We ran LAK on an O vacancy in a sandwich of monoclinic HfO2(010) between TiN(001) electrodes (4.2 Å from the electrode's outer plane at interface 2, in the monoclinic HfO2, at a site bonded to 3 Hf, 9.4×10¹³ per cm²) (remark: one site in one model; includes another atom's leaving its site) and found that its Bader electrons gained by the electrode from the defect is 0.55.

When substitutional H_O in a TiN(111)/o-Hf0.5Zr0.5O2/TiN(111) stack (0.9 Å from the electrode's outer plane at interface 1, at a site bonded to 3 Ti + 1 Zr, 6.3×10¹³ per cm²) is calculated with LAK (remark: one site in one model), the Bader electrons gained by the electrode from the defect is 0.35 and the net Bader charge of the H atom is -0.82 e.

When oxygen vacancy in Ru(0001)/a-Al2O3/Ru(0001) stack (7.1 Å from the electrode's outer plane at interface 1, in the amorphous Al2O3, at a site bonded to 3 Al, 10.5×10¹³ per cm²) is calculated with LAK (remark: one site in one model), the Bader electrons gained by the electrode from the defect is 1.18.